EAM (force field) run on AuAg8 in I4/mmm, +1.5% biaxial strain in the (001) plane finished: mean atomic volume = 17.1 Å3/atom
DFT-PBEsol run on Ru2Ni3 in Immm finished: mean atomic volume = 11.6 Å3/atom